Simulation summary

We ran r2SCAN+rVV10 on trimethylindium adsorbed on a full inhibitor layer of butanethiol (bound by BuSH + OH* → C4H9S* + H2O; 3.3 per nm²) on a-HfO₂ with a surface OH coverage of 6.7 per nm² (1.19 nm² periodic slab model) (remark: one patch of a glass that a learned potential made) and found that its shortest indium–sulfur distance, from the molecule to an inhibitor is 2.71 Å, its precursor In height relative to the top of the undisturbed layer (highest heavy atom) is -1.6 Å and its sum of the Bader net atomic charges over the adsorbed molecule is -0.10 e.